the reaction C2H2* → 2 CH* on Rh(111) by harmonic transition-state theory on optB88-vdW//rev-vdW-DF2 (remark: the same calculation in rev-vdW-DF2 missed its lab check on barriers) -> log10 of the forward rate constant in s⁻¹ (200 °C) 5.4, log10 of the forward rate constant in s⁻¹ (300 °C) 6.7, log10 of the forward rate constant in s⁻¹ (400 °C) 7.6, log10 of the backward rate constant in s⁻¹ (300 °C, per site at unit coverages) 2.9, log10 of the reaction probability per collision from the gas (300 °C) 0.0
dissociation of adsorbed cyclo[CH₂CH₂CH₂CH₂CH₂CH₂CHCH] into cyclo[CH₂CH₂CH₂CHCH₂CH₂CHCH]* and H* on Ru(0001) by harmonic transition-state theory on r2SCAN+rVV10//rev-vdW-DF2 (remark: the same calculation in rev-vdW-DF2 missed its lab check on barriers) -> log10 of the forward rate constant in s⁻¹ (200 °C) 6.7, log10 of the forward rate constant in s⁻¹ (300 °C) 7.7, log10 of the forward rate constant in s⁻¹ (400 °C) 8.4, log10 of the backward rate constant in s⁻¹ (300 °C, per site at unit coverages) 5.0, log10 of the reaction probability per collision from the gas (300 °C) 0.0
reaction Mo(CH2CHCH2)(Cp)* → Mo(CH2CHCH2)* + (Cp)* on Mo(110) by harmonic transition-state theory on optB88-vdW//rev-vdW-DF2 (remark: the same calculation in rev-vdW-DF2 missed its lab check on barriers; close to its periodic image, so may depend on the cell's size; DFT didn't follow the whole path) -> log10 of the forward rate constant in s⁻¹ (200 °C) 3.2, log10 of the forward rate constant in s⁻¹ (300 °C) 4.8, log10 of the forward rate constant in s⁻¹ (400 °C) 6.0, log10 of the backward rate constant in s⁻¹ (300 °C, per site at unit coverages) 4.0
reaction Ir(cyclo[CH2CHCHCHCHCH])(MeCp)* → Ir(MeCp)* + cyclo[CH2CHCHCHCHCH]* on Ir(211) by harmonic transition-state theory on r2SCAN+rVV10//rev-vdW-DF2 (remark: the same calculation in rev-vdW-DF2 missed its lab check on barriers; a pose with a barely broken bond is lower; an earlier saddle may be higher) -> log10 of the forward rate constant in s⁻¹ (200 °C) 13.0, log10 of the forward rate constant in s⁻¹ (300 °C) 13.1, log10 of the forward rate constant in s⁻¹ (400 °C) 13.1